Calculated properties

crystal	space group	method	result
LiLaAs	P-6m2	r2SCAN+rVV10	atomic volume 22.3 Å3/atom
WC-type ZrTe	-	PBEsol	ΔEf -0.99 eV atom⁻¹
WLi₂O₄-IV (1 0 0) surface	-	r2SCAN	ionization energy 5.97 eV
Pt2CuSn	I4/mmm	LDA	atomic volume 14.9 Å3/atom
rhombohedral In₃Te₂	R3̄m	r2SCAN+rVV10	atomic volume 30.1 Å3/atom
trigonal Zr₂O	P312	r2SCAN	density ρ 6.86 g/cm^3; E_hull (compound itself excluded from the hull) 28 meV atom⁻¹; crystal binding energy relative to isolated atoms 6.70 eV atom⁻¹; D(EF) 0.39 per eV per atom
orthorhombic Zn₅Au₃Sr₂ (1 3 0) surface	Ibam	r2SCAN	surface energy γ 0.82 J m-2
InAl2N3	Cmc21	HSE06+D3	ΔEf -1.06 eV atom⁻¹